Computed values

compound; symmetry; case; functional; remark; result
ordered In₀.₅Ga₀.₅S; P3̄m1; -; PBE+D3(BJ); -; harmonic mean of the directional hole effective masses 0.312 m0
Al2PAs; Pmn21; -; AM05; doubtful; harmonic mean of the directional hole effective masses 0.444 m0
AlGa₃N₃P; Cm; -; r2SCAN+rVV10; doubtful; harmonic mean of the directional hole effective masses 0.376 m0
TiZrSrBaO₆; Pmmm; -; PBEsol; -; "harmonic mean of the directional hole effective masses 1.235 m0; maximum phonon frequency at Γ (simulation cell) 778.4 cm-1"
Ga₂AlIn₂As₅; P1; -; PBEsol; -; "harmonic mean of the directional hole effective masses 0.066 m0; mixing energy relative to In₂Ga₃As₅ and In₂Al₃As₅ in the C2 structure 1.235 meV/atom"
PbGeBi2Te5; P1; -; GLLB-SC; -; harmonic mean of the directional hole effective masses 0.209 m0
Al₁₀InYN₁₂; P1̄; -; BLYP; doubtful; harmonic mean of the directional hole effective masses 0.908 m0
HfGeO₄ (hafnium germanate); Cmmm; -; r²SCAN; -; "harmonic mean of the directional hole effective masses 1.719 m0; maximum phonon frequency at Γ (simulation cell) 820.2 cm-1"
Mg4CdS5; I-4m2; -; PBE; -; harmonic mean of the directional hole effective masses 0.756 m0
ordered Mg₀.₂₅Zn₀.₇₅Te; P4̄3m; -; PBE; -; "harmonic mean of the directional hole effective masses 0.225 m0; maximum phonon frequency at Γ (simulation cell) 255.0 cm-1; mixing energy relative to ZnTe and MgTe in the F4̄3m structure 12.71 meV/atom"
ordered Ga₀.₂Al₀.₈P; Imm2; -; LDA; -; harmonic mean of the directional hole effective masses 0.306 m0
ordered Na₀.₇₅Li₀.₂₅H; Pm3̄m; -; WC; -; harmonic mean of the directional hole effective masses 0.974 m0
ordered WS₁.₅Se₀.₅; Cm; 2D sheet, layer count 2; PBE+D3(BJ); -; harmonic mean of the directional hole effective masses 1.025 m0
beta-gallium(II) sulfide; -; 2D sheet, layer count 2; PBE+D3(BJ); -; harmonic mean of the directional hole effective masses 4.325 m0
TiSiC₂; R3m; -; WC; -; harmonic mean of the directional hole effective masses 1.390 m0
SnGeSi4O12; C2; -; mBJ; -; harmonic mean of the directional hole effective masses 4.275 m0
Al₃P₂As; Cm; -; PBEsol; -; harmonic mean of the directional hole effective masses 0.379 m0
GeS2O6; P21/c; -; r²SCAN; doubtful; harmonic mean of the directional hole effective masses 4.156 m0
SnGe₂SiO₈; P1̄; -; AM05; -; harmonic mean of the directional hole effective masses 1.314 m0
Al5In3P4As2Sb2; Cm; -; PBEsol; -; "harmonic mean of the directional hole effective masses 0.204 m0; mixing energy relative to In₄P₂AsSb and Al₄P₂AsSb in the Pm structure 10.81 meV/atom"
HfZrGeSiO₈; Pmmm; -; AM05; -; harmonic mean of the directional hole effective masses 2.259 m0
LuYO₃; R3c; -; PBE; doubtful; harmonic mean of the directional hole effective masses 1.971 m0
NaLiTaNbS6; R3; -; PBEsol; -; harmonic mean of the directional hole effective masses 1.014 m0
AgScP₂S₆; P3̄1c; 2D sheet, 1-layer slab; r²SCAN; -; harmonic mean of the directional hole effective masses 3.945 m0